DFT results

Q: What does HSE06 give for the Hᵢ-Hᵢ associate in diamond cubic silicon (in its lowest form at each charge)?
A: The change in defect formation energy at -1.5% volumetric strain under hydrostatic deformation, charge state 0 is 45 meV, the change in defect formation energy at +1.5% volumetric strain under hydrostatic deformation, charge state 0 is -44 meV, the change in defect formation energy at -2% biaxial strain in the (001) plane, most favorable orientation, charge state 0 is 74 meV, the change in defect formation energy at +2% biaxial strain in the (001) plane, most favorable orientation, charge state 0 is -77 meV, the change in defect formation energy at -1% strain under uniaxial stress along [110] for charge state 0, most favorable orientation is 16 meV and the change in defect formation energy at +1% strain under uniaxial stress along [110] for charge state 0, most favorable orientation is -19 meV.

Task: estimate the HSE06 result for the point defect La_Zr in zircon (ZrSiO₄) (in its lowest form at each charge) (remark: not checked against measurements).
Answer: formation enthalpy change ΔH_f of the defect (q = -1, E_F = E_VBM) at -1.5% hydrostatic volumetric strain 377 meV, formation enthalpy change ΔH_f of the defect (q = -1, E_F = E_VBM) at +1.5% hydrostatic volumetric strain -368 meV, change in defect formation energy at -2% biaxial strain in the (001) plane for charge state -1, with the Fermi level at the VBM 689 meV, change in defect formation energy at +2% biaxial strain in the (001) plane for charge state -1, with the Fermi level at the VBM -603 meV, change in defect formation energy at -1% strain under uniaxial stress along [100] for charge state -1, most favorable orientation, Fermi level at the VBM 158 meV and change in defect formation energy at +1% strain under uniaxial stress along [100] for charge state -1, most favorable orientation, Fermi level at the VBM -150 meV

Task: estimate the HSE06 result for the point defect Os_Zr in m-zirconia (in its lowest form at each charge) (remark: the supercell may bias an open shell's anisotropy; not checked against measurements).
Answer: formation enthalpy change ΔH_f of the defect (q = -1, E_F = E_VBM) at -1.5% hydrostatic volumetric strain 7 meV, formation enthalpy change ΔH_f of the defect (q = -1, E_F = E_VBM) at +1.5% hydrostatic volumetric strain 18 meV, change in defect formation energy at -2% biaxial strain in the (001) plane for charge state -1, with the Fermi level at the VBM -12 meV, change in defect formation energy at +2% biaxial strain in the (001) plane for charge state -1, with the Fermi level at the VBM 32 meV, ΔE^f (q = -1, E_F = E_v, σ ∥ [100], ε = -1%) 42 meV and ΔE^f (q = -1, E_F = E_v, σ ∥ [100], ε = +1%) -40 meV

Task: estimate the HSE06 result for the point defect O_C in β-silicon carbide (in its lowest form at each charge) (remark: not checked against measurements).
Answer: formation enthalpy change ΔH_f of the defect (q = +1, E_F = E_VBM) at -1.5% hydrostatic volumetric strain -25 meV, formation enthalpy change ΔH_f of the defect (q = +1, E_F = E_VBM) at +1.5% hydrostatic volumetric strain 22 meV, ΔE_f at -2% biaxial strain in the (001) plane, lowest-energy defect orientation, q = +1, E_F = E_VBM 5 meV, ΔE_f at +2% biaxial strain in the (001) plane, lowest-energy defect orientation, q = +1, E_F = E_VBM 151 meV, change in defect formation energy at -1% strain under uniaxial stress along [110] for charge state +1, most favorable orientation, Fermi level at the VBM 50 meV and change in defect formation energy at +1% strain under uniaxial stress along [110] for charge state +1, most favorable orientation, Fermi level at the VBM 40 meV

Q: What does PBEsol give for the point defect Sb_Si in C54 titanium disilicide [Fddd] (remark: not checked against measurements)?
A: The ΔE^f (hydrostatic, ΔV/V_0 = -1.5%) is 135 meV, the ΔE^f (hydrostatic, ΔV/V_0 = +1.5%) is -131 meV, the formation energy shift under -2% in-plane biaxial strain on (001) is 320 meV, the formation energy shift under +2% in-plane biaxial strain on (001) is -297 meV, the ΔE_f at -1% strain under uniaxial stress along [100] is 73 meV and the ΔE_f at +1% strain under uniaxial stress along [100] is -71 meV.

Q: What does HSE06 give for interstitial C next to interstitial C in C [Fd-3m] (in its lowest form at each charge)?
A: The formation enthalpy change ΔH_f of the defect (q = +1, E_F = E_VBM) at -1.5% hydrostatic volumetric strain is 829 meV, the formation enthalpy change ΔH_f of the defect (q = +1, E_F = E_VBM) at +1.5% hydrostatic volumetric strain is -807 meV, the change in defect formation energy at -1% strain under uniaxial stress along [110] for charge state +1, most favorable orientation, Fermi level at the VBM is 165 meV and the change in defect formation energy at +1% strain under uniaxial stress along [110] for charge state +1, most favorable orientation, Fermi level at the VBM is -783 meV.

Q: What does RPBE give for the point defect Pd_Ni in cubic Ni (nickel) [Fm3̄m] (remark: this method missed its lab check)?
A: The ΔE^f (hydrostatic, ΔV/V_0 = -1.5%) is 90 meV, the ΔE^f (hydrostatic, ΔV/V_0 = +1.5%) is -86 meV, the formation energy shift under -2% in-plane biaxial strain on (111) is 181 meV, the formation energy shift under +2% in-plane biaxial strain on (111) is -154 meV, the ΔE_f at -1% strain under uniaxial stress along [100] is 17 meV and the ΔE_f at +1% strain under uniaxial stress along [100] is -16 meV.

Q: What does HSE06 give for Co on B's site in BN [F-43m] (in its lowest form at each charge) (remark: not checked against measurements)?
A: The formation enthalpy change ΔH_f of the defect (q = -1, E_F = E_VBM) at -1.5% hydrostatic volumetric strain is 377 meV, the formation enthalpy change ΔH_f of the defect (q = -1, E_F = E_VBM) at +1.5% hydrostatic volumetric strain is -368 meV, the ΔE_f at -2% biaxial strain in the (001) plane, lowest-energy defect orientation, q = -1, E_F = E_VBM is 666 meV, the ΔE_f at +2% biaxial strain in the (001) plane, lowest-energy defect orientation, q = -1, E_F = E_VBM is -958 meV, the change in defect formation energy at -1% strain under uniaxial stress along [110] for charge state -1, most favorable orientation, Fermi level at the VBM is 141 meV and the change in defect formation energy at +1% strain under uniaxial stress along [110] for charge state -1, most favorable orientation, Fermi level at the VBM is -244 meV.

Q: What does HSE06 give for the point defect Ag_Ga in wurtzite gallium nitride (in its lowest form at each charge) (remark: not checked against measurements)?
A: The change in defect formation energy at -1.5% volumetric strain under hydrostatic deformation, charge state 0 is 138 meV, the change in defect formation energy at +1.5% volumetric strain under hydrostatic deformation, charge state 0 is -136 meV, the E_form(ε_biax = +2%) − E_form(ε_biax = 0), (001) plane, q = 0 is -337 meV, the change in defect formation energy at -1% strain under uniaxial stress along [100] for charge state 0, most favorable orientation is 22 meV and the change in defect formation energy at +1% strain under uniaxial stress along [100] for charge state 0, most favorable orientation is -93 meV.

Task: estimate the PBEsol result for the point defect Zr_Cu in C16 copper dialuminide (remark: not checked against measurements).
Answer: ΔE^f (hydrostatic, ΔV/V_0 = -1.5%) 195 meV, ΔE^f (hydrostatic, ΔV/V_0 = +1.5%) -188 meV, formation energy shift under -2% in-plane biaxial strain on (001) 55 meV, formation energy shift under +2% in-plane biaxial strain on (001) -44 meV, ΔE_f at -1% strain under uniaxial stress along [100] 4 meV and ΔE_f at +1% strain under uniaxial stress along [100] -5 meV

Task: estimate the HSE06 result for the point defect V_O in o-hafnium oxide [Pca2₁] (in its lowest form at each charge) (remark: not checked against measurements).
Answer: formation enthalpy change ΔH_f of the defect (q = +2, E_F = E_VBM) at -1.5% hydrostatic volumetric strain 11 meV, formation enthalpy change ΔH_f of the defect (q = +2, E_F = E_VBM) at +1.5% hydrostatic volumetric strain -29 meV, change in defect formation energy at -2% biaxial strain in the (001) plane for charge state +2, with the Fermi level at the VBM 134 meV, change in defect formation energy at +2% biaxial strain in the (001) plane for charge state +2, with the Fermi level at the VBM -200 meV, ΔE^f (q = +2, E_F = E_v, σ ∥ [100], ε = -1%) 15 meV and ΔE^f (q = +2, E_F = E_v, σ ∥ [100], ε = +1%) -30 meV

Q: What does HSE06 give for the point defect Ru_Ge in rutile germanium dioxide (in its lowest form at each charge) (remark: the supercell may bias an open shell's anisotropy; not checked against measurements)?
A: The change in defect formation energy at -1.5% volumetric strain under hydrostatic deformation, charge state 0 is 91 meV, the change in defect formation energy at +1.5% volumetric strain under hydrostatic deformation, charge state 0 is -84 meV, the E_form(ε_biax = -2%) − E_form(ε_biax = 0), (001) plane, q = 0 is 81 meV, the E_form(ε_biax = +2%) − E_form(ε_biax = 0), (001) plane, q = 0 is -22 meV, the formation energy relative to the unstrained crystal at -1% strain under [100] uniaxial stress, defect charge 0 is 7 meV and the formation energy relative to the unstrained crystal at +1% strain under [100] uniaxial stress, defect charge 0 is -7 meV.

Task: estimate the HSE06 result for the F_O-F_O associate in cubic MgO (magnesium oxide) [Fm3̄m] (in its lowest form at each charge) (remark: the pair may not be bound; not checked against measurements).
Answer: formation enthalpy change ΔH_f of the defect (q = +2, E_F = E_VBM) at -1.5% hydrostatic volumetric strain 88 meV, formation enthalpy change ΔH_f of the defect (q = +2, E_F = E_VBM) at +1.5% hydrostatic volumetric strain -88 meV, ΔE_f at -2% biaxial strain in the (001) plane, lowest-energy defect orientation, q = +2, E_F = E_VBM 238 meV, ΔE_f at +2% biaxial strain in the (001) plane, lowest-energy defect orientation, q = +2, E_F = E_VBM -130 meV, change in defect formation energy at -1% strain under uniaxial stress along [110] for charge state +2, most favorable orientation, Fermi level at the VBM 99 meV and change in defect formation energy at +1% strain under uniaxial stress along [110] for charge state +2, most favorable orientation, Fermi level at the VBM 45 meV

Task: estimate the HSE06 result for the point defect Cd_Si in zinc-blende Si₀.₅Ge₀.₅ (an ordered alloy, in its lowest form at each charge) (remark: not checked against measurements).
Answer: formation enthalpy change ΔH_f of the defect (q = -2, E_F = E_VBM) at -1.5% hydrostatic volumetric strain 97 meV, formation enthalpy change ΔH_f of the defect (q = -2, E_F = E_VBM) at +1.5% hydrostatic volumetric strain -97 meV, ΔE_f at -2% biaxial strain in the (001) plane, lowest-energy defect orientation, q = -2, E_F = E_VBM -44 meV, ΔE_f at +2% biaxial strain in the (001) plane, lowest-energy defect orientation, q = -2, E_F = E_VBM -526 meV, change in defect formation energy at -1% strain under uniaxial stress along [110] for charge state -2, most favorable orientation, Fermi level at the VBM -104 meV and change in defect formation energy at +1% strain under uniaxial stress along [110] for charge state -2, most favorable orientation, Fermi level at the VBM -125 meV

Task: estimate the PBEsol result for the point defect V_Sc in L12 scandium trialuminide [Pm3̄m] (remark: not checked against measurements).
Answer: ΔE^f (hydrostatic, ΔV/V_0 = -1.5%) -51 meV, ΔE^f (hydrostatic, ΔV/V_0 = +1.5%) 47 meV, formation energy shift under -2% in-plane biaxial strain on (001) -133 meV, formation energy shift under +2% in-plane biaxial strain on (001) 79 meV, ΔE_f at -1% strain under uniaxial stress along [100] -24 meV and ΔE_f at +1% strain under uniaxial stress along [100] 18 meV

Q: What does HSE06 give for interstitial N in wurtzite ZnO [P63mc] (in its lowest form at each charge) (remark: not checked against measurements)?
A: The change in defect formation energy at -1.5% volumetric strain under hydrostatic deformation, charge state 0 is 166 meV, the change in defect formation energy at +1.5% volumetric strain under hydrostatic deformation, charge state 0 is -162 meV, the E_form(ε_biax = -2%) − E_form(ε_biax = 0), (001) plane, q = 0 is 256 meV, the E_form(ε_biax = +2%) − E_form(ε_biax = 0), (001) plane, q = 0 is -263 meV, the change in defect formation energy at -1% strain under uniaxial stress along [100] for charge state 0, most favorable orientation is 12 meV and the change in defect formation energy at +1% strain under uniaxial stress along [100] for charge state 0, most favorable orientation is -49 meV.

Q: What does HSE06 give for the point defect Sn_Ga in monoclinic gallium oxide (in its lowest form at each charge) (remark: not checked against measurements)?
A: The formation enthalpy change ΔH_f of the defect (q = +1, E_F = E_VBM) at -1.5% hydrostatic volumetric strain is 107 meV, the formation enthalpy change ΔH_f of the defect (q = +1, E_F = E_VBM) at +1.5% hydrostatic volumetric strain is -104 meV, the change in defect formation energy at -2% biaxial strain in the (001) plane for charge state +1, with the Fermi level at the VBM is 198 meV, the change in defect formation energy at +2% biaxial strain in the (001) plane for charge state +1, with the Fermi level at the VBM is -98 meV, the ΔE^f (q = +1, E_F = E_v, σ ∥ [100], ε = -1%) is 14 meV and the ΔE^f (q = +1, E_F = E_v, σ ∥ [100], ε = +1%) is -13 meV.

Task: estimate the PBEsol result for the point defect Hf_Ni in B2 nickel monoaluminide [Pm3̄m] (remark: not checked against measurements).
Answer: ΔE^f (hydrostatic, ΔV/V_0 = -1.5%) 256 meV, ΔE^f (hydrostatic, ΔV/V_0 = +1.5%) -249 meV, formation energy shift under -2% in-plane biaxial strain on (001) 125 meV, formation energy shift under +2% in-plane biaxial strain on (001) -342 meV, ΔE_f at -1% strain under uniaxial stress along [100] 24 meV and ΔE_f at +1% strain under uniaxial stress along [100] -47 meV

Task: estimate the HSE06 result for the Sn_Ga-Fᵢ associate in monoclinic InGaZnO₄ (IGZO) [P2/m] (with its cations ordered, in its lowest form at each charge) (remark: not checked against measurements).
Answer: change in defect formation energy at -1.5% volumetric strain under hydrostatic deformation, charge state 0 230 meV, change in defect formation energy at +1.5% volumetric strain under hydrostatic deformation, charge state 0 -228 meV, E_form(ε_biax = -2%) − E_form(ε_biax = 0), (001) plane, q = 0 384 meV, E_form(ε_biax = +2%) − E_form(ε_biax = 0), (001) plane, q = 0 -365 meV, formation energy relative to the unstrained crystal at -1% strain under [100] uniaxial stress, defect charge 0 58 meV and formation energy relative to the unstrained crystal at +1% strain under [100] uniaxial stress, defect charge 0 -56 meV

Q: What does HSE06 give for the point defect Co_Ti in anatase titanium dioxide (in its lowest form at each charge) (remark: the supercell may bias an open shell's anisotropy; not checked against measurements)?
A: The formation enthalpy change ΔH_f of the defect (q = -2, E_F = E_VBM) at -1.5% hydrostatic volumetric strain is 79 meV, the change in defect formation energy at -2% biaxial strain in the (001) plane for charge state -2, with the Fermi level at the VBM is 349 meV and the change in defect formation energy at -1% strain under uniaxial stress along [100] for charge state -2, most favorable orientation, Fermi level at the VBM is 76 meV.

Q: What does HSE06 give for the Si_Y-V_O associate in cubic yttrium oxide (in its lowest form at each charge) (remark: not checked against measurements)?
A: The formation enthalpy change ΔH_f of the defect (q = +3, E_F = E_VBM) at -1.5% hydrostatic volumetric strain is -128 meV, the formation enthalpy change ΔH_f of the defect (q = +3, E_F = E_VBM) at +1.5% hydrostatic volumetric strain is 101 meV, the ΔE_f at -2% biaxial strain in the (001) plane, lowest-energy defect orientation, q = +3, E_F = E_VBM is -156 meV, the ΔE_f at +2% biaxial strain in the (001) plane, lowest-energy defect orientation, q = +3, E_F = E_VBM is 219 meV, the change in defect formation energy at -1% strain under uniaxial stress along [110] for charge state +3, most favorable orientation, Fermi level at the VBM is -89 meV and the change in defect formation energy at +1% strain under uniaxial stress along [110] for charge state +3, most favorable orientation, Fermi level at the VBM is -11 meV.

Q: What does HSE06 give for the Mg_Si-O_N associate in beta-silicon nitride (in its lowest form at each charge) (remark: the supercell may bias an open shell's anisotropy; not checked against measurements)?
A: The change in defect formation energy at -1.5% volumetric strain under hydrostatic deformation, charge state 0 is 188 meV, the change in defect formation energy at +1.5% volumetric strain under hydrostatic deformation, charge state 0 is -191 meV, the E_form(ε_biax = -2%) − E_form(ε_biax = 0), (001) plane, q = 0 is 398 meV, the E_form(ε_biax = +2%) − E_form(ε_biax = 0), (001) plane, q = 0 is -491 meV, the change in defect formation energy at -1% strain under uniaxial stress along [100] for charge state 0, most favorable orientation is 49 meV and the change in defect formation energy at +1% strain under uniaxial stress along [100] for charge state 0, most favorable orientation is -84 meV.

Task: estimate the PBEsol result for the point defect Ti_Au in fcc gold (remark: this method missed its lab check).
Answer: ΔE^f (hydrostatic, ΔV/V_0 = -1.5%) -23 meV, ΔE^f (hydrostatic, ΔV/V_0 = +1.5%) 21 meV, formation energy shift under -2% in-plane biaxial strain on (111) -83 meV, formation energy shift under +2% in-plane biaxial strain on (111) -33 meV, ΔE_f at -1% strain under uniaxial stress along [100] -6 meV and ΔE_f at +1% strain under uniaxial stress along [100] -4 meV

Q: What does PBEsol give for the point defect Be_Ni in MnP-type nickel monosilicide [Pnma] (remark: not checked against measurements)?
A: The ΔE^f (hydrostatic, ΔV/V_0 = -1.5%) is -8 meV, the ΔE^f (hydrostatic, ΔV/V_0 = +1.5%) is 4 meV, the formation energy shift under -2% in-plane biaxial strain on (001) is 35 meV, the formation energy shift under +2% in-plane biaxial strain on (001) is -75 meV, the ΔE_f at -1% strain under uniaxial stress along [100] is -20 meV and the ΔE_f at +1% strain under uniaxial stress along [100] is 12 meV.

Task: estimate the HSE06 result for the Hf_Al-O_N associate in wurtzite aluminum nitride (in its lowest form at each charge) (remark: not checked against measurements).
Answer: change in defect formation energy at -1.5% volumetric strain under hydrostatic deformation, charge state 0 241 meV, change in defect formation energy at +1.5% volumetric strain under hydrostatic deformation, charge state 0 -236 meV, E_form(ε_biax = -2%) − E_form(ε_biax = 0), (001) plane, q = 0 408 meV, E_form(ε_biax = +2%) − E_form(ε_biax = 0), (001) plane, q = 0 -431 meV, change in defect formation energy at -1% strain under uniaxial stress along [100] for charge state 0, most favorable orientation 71 meV and change in defect formation energy at +1% strain under uniaxial stress along [100] for charge state 0, most favorable orientation -80 meV

Task: estimate the HSE06 result for the V_O-V_Si associate in hafnon (hafnium silicate) (in its lowest form at each charge) (remark: not checked against measurements).
Answer: formation enthalpy change ΔH_f of the defect (q = -2, E_F = E_VBM) at -1.5% hydrostatic volumetric strain 115 meV, formation enthalpy change ΔH_f of the defect (q = -2, E_F = E_VBM) at +1.5% hydrostatic volumetric strain -155 meV, change in defect formation energy at -2% biaxial strain in the (001) plane for charge state -2, with the Fermi level at the VBM 112 meV, change in defect formation energy at +2% biaxial strain in the (001) plane for charge state -2, with the Fermi level at the VBM -302 meV, change in defect formation energy at -1% strain under uniaxial stress along [100] for charge state -2, most favorable orientation, Fermi level at the VBM -3 meV and change in defect formation energy at +1% strain under uniaxial stress along [100] for charge state -2, most favorable orientation, Fermi level at the VBM -101 meV

Q: What does PBEsol give for Mn on Ta's site in theta-TaN [P-6m2] (remark: not checked against measurements)?
A: The ΔE^f (hydrostatic, ΔV/V_0 = -1.5%) is -104 meV, the ΔE^f (hydrostatic, ΔV/V_0 = +1.5%) is 92 meV, the formation energy shift under -2% in-plane biaxial strain on (001) is -164 meV, the formation energy shift under +2% in-plane biaxial strain on (001) is 72 meV, the ΔE_f at -1% strain under uniaxial stress along [100] is -23 meV and the ΔE_f at +1% strain under uniaxial stress along [100] is 18 meV.

Q: What does HSE06 give for the point defect Br_O in bixbyite indium oxide [Ia3̄] (in its lowest form at each charge) (remark: not checked against measurements)?
A: The formation enthalpy change ΔH_f of the defect (q = +3, E_F = E_VBM) at -1.5% hydrostatic volumetric strain is 330 meV, the formation enthalpy change ΔH_f of the defect (q = +3, E_F = E_VBM) at +1.5% hydrostatic volumetric strain is -325 meV, the ΔE_f at -2% biaxial strain in the (001) plane, lowest-energy defect orientation, q = +3, E_F = E_VBM is 376 meV, the ΔE_f at +2% biaxial strain in the (001) plane, lowest-energy defect orientation, q = +3, E_F = E_VBM is -475 meV, the change in defect formation energy at -1% strain under uniaxial stress along [110] for charge state +3, most favorable orientation, Fermi level at the VBM is 38 meV and the change in defect formation energy at +1% strain under uniaxial stress along [110] for charge state +3, most favorable orientation, Fermi level at the VBM is -91 meV.

Task: estimate the PBEsol result for the point defect Ag_Ni in fluorite-type nickel disilicide (remark: not checked against measurements).
Answer: ΔE^f (hydrostatic, ΔV/V_0 = -1.5%) 219 meV, ΔE^f (hydrostatic, ΔV/V_0 = +1.5%) -212 meV, formation energy shift under -2% in-plane biaxial strain on (001) 125 meV, formation energy shift under +2% in-plane biaxial strain on (001) -212 meV, ΔE_f at -1% strain under uniaxial stress along [100] 19 meV and ΔE_f at +1% strain under uniaxial stress along [100] -29 meV

Task: estimate the RPBE result for the point defect Cd_Co in hcp cobalt [P6₃/mmc] (remark: this method missed its lab check).
Answer: ΔE^f (hydrostatic, ΔV/V_0 = -1.5%) 163 meV, ΔE^f (hydrostatic, ΔV/V_0 = +1.5%) -158 meV, formation energy shift under -2% in-plane biaxial strain on (001) 312 meV, formation energy shift under +2% in-plane biaxial strain on (001) -304 meV, ΔE_f at -1% strain under uniaxial stress along [100] 42 meV and ΔE_f at +1% strain under uniaxial stress along [100] -43 meV

Q: What does HSE06 give for the point defect Ti_In in ZB indium phosphide (in its lowest form at each charge)?
A: The formation enthalpy change ΔH_f of the defect (q = +1, E_F = E_VBM) at -1.5% hydrostatic volumetric strain is -43 meV, the formation enthalpy change ΔH_f of the defect (q = +1, E_F = E_VBM) at +1.5% hydrostatic volumetric strain is 42 meV, the ΔE_f at -2% biaxial strain in the (001) plane, lowest-energy defect orientation, q = +1, E_F = E_VBM is 7 meV, the ΔE_f at +2% biaxial strain in the (001) plane, lowest-energy defect orientation, q = +1, E_F = E_VBM is 168 meV, the change in defect formation energy at -1% strain under uniaxial stress along [110] for charge state +1, most favorable orientation, Fermi level at the VBM is 36 meV and the change in defect formation energy at +1% strain under uniaxial stress along [110] for charge state +1, most favorable orientation, Fermi level at the VBM is 43 meV.

Task: estimate the HSE06 result for the N_O-Hᵢ associate in alpha-alumina [R3̄c] (in its lowest form at each charge) (remark: the pair may not be bound; not checked against measurements).
Answer: formation enthalpy change ΔH_f of the defect (q = -2, E_F = E_VBM) at -1.5% hydrostatic volumetric strain 224 meV, formation enthalpy change ΔH_f of the defect (q = -2, E_F = E_VBM) at +1.5% hydrostatic volumetric strain -224 meV, change in defect formation energy at -2% biaxial strain in the (001) plane for charge state -2, with the Fermi level at the VBM 682 meV, change in defect formation energy at +2% biaxial strain in the (001) plane for charge state -2, with the Fermi level at the VBM -1092 meV, change in defect formation energy at -1% strain under uniaxial stress along [100] for charge state -2, most favorable orientation, Fermi level at the VBM 90 meV and change in defect formation energy at +1% strain under uniaxial stress along [100] for charge state -2, most favorable orientation, Fermi level at the VBM -218 meV